Computed values

Within DFT-r2SCAN, Mo in the Σ = 5 (310) symmetric tilt boundary of fcc Ir, tilt axis [001] (sitting substitutionally on Ir positions, solute excess counted as 4.28 solute atoms per nm²) is found to have a minimum Mo-Ir distance of 2.62 Å, a QTAIM (Bader) atomic charge of the Mo solute of 1.26 e and an extra boundary-normal displacement of the grains compared with the clean boundary (positive = expansion) of 0.01 Å.